DFT results

amorphous-phase Zn₂SiO₄, reaction Zn-O + H2 → Zn-H + H-O of one molecule with one Zn-O bond, at one 3.36 Å bond picked for a low transition state, with the attacked Zn bonded to 3 O, and the leaving O to 1 Si and 2 Zn at angles of 65°, 113° and 139° to the bond, in the product by r²SCAN+rVV10 (remark: a learned potential made the glass; other bonds change too; reducing the cations instead may be far more favourable; the attacked bond doesn't fully break) => Bader charge of the attacked Zn 1.22 e, Bader charge of the leaving O -1.49 e, Bader charge of the molecule's attacking H -0.40 e, Bader charge of the transferred H 0.69 e
amorphous-phase ZnSnO₃, reaction Zn-O + HCl → Zn-Cl + H-O of one molecule with one Zn-O bond, at one 2 Å bond picked for a low transition state and for a low product, with the attacked Zn bonded to 4 O, and the leaving O to 1 Zn and 2 Sn at angles of 102° and 117° to the bond, in the product by r²SCAN+rVV10 (remark: a learned potential made the glass; other bonds change too; the molecule falls apart with no barrier) => Bader charge of the attacked Zn 1.30 e, Bader charge of the leaving O -1.28 e, Bader charge of the molecule's Cl -0.64 e, Bader charge of the transferred H 0.60 e